Computed values

At the r2SCAN ΔSCF on r2SCAN+rVV10 geometries level, a surface Cu atom (bonded to 9 Cu, and to I of the adsorbate; level with the adsorbate-free surface's top heavy atom; one of 6 alike) beside reacted BI3 (split into BI (on Cu) and 2 × I (on Cu)) on bare Cu(111) surface (surface coverage 1.14 nm⁻²) (remark: its lab check passed, but had no case like this; other products may be lower) shows a core-level Cu 2p3/2 binding energy (from the Fermi level, calibrated to one measured line) of 932.68 eV, a core-level Cu 2p3/2 binding-energy shift (relative to the substrate's own line) of -0.12 eV, an initial-state part of the Cu 2p3/2 shift (relative to the substrate's own line) of -0.23 eV and a final-state (screening) part of the Cu 2p3/2 shift (relative to the substrate's own line) of 0.11 eV.